DFT-r2SCAN run on B2 CoAl (Pm-3m) finished: ρ_calc = 6.27 g/cm^3, decomposition energy (negative if stable) = -99 meV atom⁻¹, cohesive energy (E_coh) = 4.70 eV per atom, density of states at the Fermi level = 0.18 per eV per atom [experiment: density = 6.14 g/cm³ (B2, from lattice parameters)]